Computed values

Task: estimate the rev-vdW-DF2 result for AlH(CH3) on Al/Rh-terminated RhAl(110) in the presence of preadsorbed chlorine (5.9 × 10¹⁴ atoms/cm²) (1.01 nm² of surface per periodic cell).
Answer: shortest interfacial Al–Rh bond, adsorbate Al to surface Rh 2.54 Å, shortest bond from adsorbate Al to surface Al 2.89 Å, shortest interfacial H–Rh bond, adsorbate H to surface Rh 1.65 Å, length of the Al–C bond in the adsorbed state 1.95 Å, length of the C–H bond in the adsorbed state 1.10 Å and length of the Al–H bond in the adsorbed state 1.93 Å